Computed values

crystal	symmetry	case	theory	result
PdNi$_{3}$TiHf$_{2}$As$_{4}$	Pm	-	DFT (r2SCAN)	ρλ product along the least favorable axis 146 ×10⁻¹⁶ Ω m²
NpPtCsO$_{6}$	Imma	-	DFT (r2SCAN)	d$_{NN}$(Pt–O) 1.94 Å; d$_{NN}$(Np–O) 2.00 Å; d$_{NN}$(Cs–O) 3.17 Å
Au$_{3}$Ce$_{3}$Sb$_{4}$	I$\bar{4}$3d	121Sb Mössbauer parameters	r2SCAN+rVV10	Sb quadrupole coupling constant 9.99 mm/s; V$_{zz}$ at the Sb nucleus -22.8 ×10²¹ V/m²; Sb-site field-gradient asymmetry parameter 0.01
PaK$_{2}$Sb$_{2}$Se$_{6}$	C2/m	-	r2SCAN+rVV10	V/N 31.6 Å³/atom